DFT (r2SCAN) gives HfTa₃Se₇O [Pmm2, no. 25] (remark: doubtful: it includes the strain energy of another functional's geometry) an energy relative to the composition-weighted average of HfTa₃O₈ and HfTa₃Se₈ in their Pmmm forms of 58.17 meV atom⁻¹.